Computed values

formula & symmetry & method & result \\
\hline
Y$_2$MgS$_4$ & #36 & r2SCAN meta-GGA & m$_e$* along a 0.33 m_0; effective electron mass in the b direction 0.66 m_0; electron effective mass along the c axis 0.87 m_0 \\
C$_{16}$H$_{24}$O$_6$ & #2 & r2SCAN+rVV10 & effective mass of electrons at an angle of 14° to the crystallographic b axis 1.8 m_0; electron eff. mass (21° off the (100) normal) 4.7 m_0 \\
ScMo$_2$O$_7$F & #13 & r2SCAN meta-GGA & electron mass 12° off the [10−1] direction 0.84 m_0; electron eff. mass (32° off the (100) normal) 1.2 m_0 \\
Cu$_2$NiMn$_3$(PO$_4$)$_6$ & #1 & r2SCAN+U & electron mass 7° off the [10−1] direction 6.4 m_0; effective mass of electrons (21° from the normal to the a–c plane) 35 m_0 \\
Ho(SeO$_3$)F & #14 & r2SCAN meta-GGA & electron eff. mass (7° off the (100) normal) 1.0 m_0; effective electron mass in the b direction 1.7 m_0; m$_e$* at 7° from c 3.9 m_0 \\
Na$_3$LiU$_2$Te$_6$ & #12 & r2SCAN+rVV10 & m$_e$* along a 1.4 m_0; effective electron mass in the b direction 9.4 m_0; effective mass of electrons along the ab-plane normal 36 m_0 \\
Sr$_3$Lu$_2$O$_5$Br$_2$ & #139 & r2SCAN meta-GGA & in-plane (ab) electron effective mass 0.40 m_0; electron effective mass along the c axis 0.53 m_0 \\
Te$_6$O$_{11}$Br$_2$ & #63 & r2SCAN+rVV10 & effective electron mass in the b direction 0.99 m_0; electron effective mass along the c axis 1.0 m_0; m$_e$* along a 2.4 m_0 \\